Computed values

heavily doped GaP (F-43m) with 1.56% substitution of P by Se ([Se] = 3.9×10²⁰ cm⁻³), periodic array of neutral dopants, at the undoped r2SCAN lattice, site symmetry -43m / r2SCAN (remark: not checked against measurements) / average Se nearest-neighbor distance: 2.527 angstrom / off-centre displacement of selenium: 0.00 angstrom / average distance from the original host atom to its nearest neighbors before substitution: 2.361 angstrom